DFT results

r2SCAN predicts that YNiCuAl [R3m] has an unscreened free-electron (Drude) plasma energy of 5.52 eV, a minimum principal-axis bare plasma energy ħω_p,min of 4.26 eV, a lowest plasmon energy of 13.84 eV, a −ε′/ε″ (633 nm) of 0.36, a total solar absorptance of an opaque surface of 35 % and a luminous transmittance of a 10 nm thick film of 32 %.
r2SCAN predicts that tetragonal Ir$_{6}$RuTi [P4/mmm] has a DOS at E$_{F}$ with SOC of 0.78 per eV per atom and an E$_{coh}$ with spin-orbit coupling of 6.51 eV per atom.
r2SCAN predicts that Sc3Ge2 [R-3] has an imaginary dielectric function ε$_{2}$ (interband only) at 3 eV of 10 and an imaginary dielectric function ε$_{2}$ (interband only) at 5 eV of 8.5.
r2SCAN predicts that V3Ni12Al [P-6m2] has a shear modulus μ of 103 GPa, a modulus of elasticity in tension of 269 GPa, a Poisson's ratio σ of 0.30, a density of 8.43 g/cm³, a modulus of hydrostatic compression of 228 GPa and a universal elastic anisotropy index of 0.17.
r2SCAN predicts that tetragonal BaLi$_{2}$S$_{4}$Si [I$\bar{4}$2m] has an average electron effective mass of 0.45 m0.
r2SCAN + SOC predicts that triclinic C$_{9}$H$_{3}$BrOS$_{2}$ [P$\bar{1}$] has a magnitude of the valence-band spin splitting of 0.00 meV, a VB spin-splitting coefficient α of 0.00 eV Å, a spin splitting Δ$_{CB}$ of 0.00 meV and a CB spin-splitting coefficient α of 0.00 eV Å.
r2SCAN predicts that tetragonal Au$_{4}$MnZn$_{2}$ [I4/mmm] has a calculated band-gap energy of 0.00 eV.
r2SCAN gives orthorhombic Cu$_{5}$PdZn$_{6}$ [Cmmm] an electric field gradient V$_{zz}$ at Pd of 1.71 ×10²¹ V/m², an asymmetry parameter η of the Pd EFG tensor of 0.76, a magnitude of the Pd quadrupole coupling constant of 27.3 MHz and a Pd NQR frequency ν$_{NQR}$ (highest line) of 7.52 MHz.
r2SCAN+U predicts that Br$_{6}$CeCs$_{2}$Na double perovskite has a mean Bader atomic volume of cesium of 43.5 Å3, a mean Bader atomic volume of sodium of 9.2 Å3, a mean Bader atomic volume of cerium of 20.4 Å3 and a mean Bader atomic volume of bromine of 44.1 Å3.
r2SCAN predicts that monoclinic AgNa$_{2}$PaS$_{4}$ [P2/m] has a mean Bader atomic volume of sodium of 9.3 Å3, a mean Bader atomic volume of silver of 18.9 Å3, a mean Bader atomic volume of protactinium of 18.8 Å3 and a mean Bader atomic volume of sulfur of 30.1 Å3.
r2SCAN predicts that triclinic C$_{12}$H$_{26}$Cl$_{4}$N$_{2}$O$_{2}$Pt [P$\bar{1}$] has a r2SCAN band gap without spin-orbit coupling of 2.49 eV.
r2SCAN+U shifted to the HSE06 gap predicts that Fe3OF5 [P21] has a static index of refraction (electronic only) of 1.75, an optical permittivity ε$_{opt}$ of 3.06, an index of refraction n for 589 nm light of 1.86, a static electronic birefringence of 0.174, a Δn at 589 nm of 0.313 and a lowest photon energy with direct absorption coefficient α$_{dir}$ ≥ 1 μm⁻¹ of 2.11 eV.
r2SCAN predicts that Ti4NbCo [P4/mmm] has an average volume per atom of 16.0 A^3/atom.
r2SCAN gives hexagonal CaNi$_{2}$Rh$_{3}$ [P6/mmm] a n(Ni 3d) per atom summed over filled states of 8.8, an occupied Ni 3d band centre relative to E$_{F}$ of -1.68 eV, a n(Rh 4d) per atom summed over filled states of 8.4 and an occupied Rh 4d band centre relative to E$_{F}$ of -2.57 eV.
r2SCAN predicts that Sr2Ag4AuGa3 [P-4m2] has a n(Ag 4d) per atom summed over filled states of 9.8, an occupied Ag 4d band centre relative to E$_{F}$ of -5.22 eV, a n(Au 5d) per atom summed over filled states of 9.8, an occupied Au 5d band centre relative to E$_{F}$ of -4.40 eV, a n(Ga 4s) per atom summed over filled states of 1.5 and an occupied Ga 4s band centre relative to E$_{F}$ of -6.22 eV.
r2SCAN shifted to the HSE06 gap predicts that triclinic AlCu$_{2}$InS$_{2}$Se$_{2}$ [P1] has a static index of refraction (electronic only) of 2.61, an optical permittivity ε$_{opt}$ of 6.81, an index of refraction n for 589 nm light of 2.90, a static electronic birefringence of 0.048, a Δn at 589 nm of 0.042 and a lowest photon energy with direct absorption coefficient α$_{dir}$ ≥ 1 μm⁻¹ of 1.80 eV.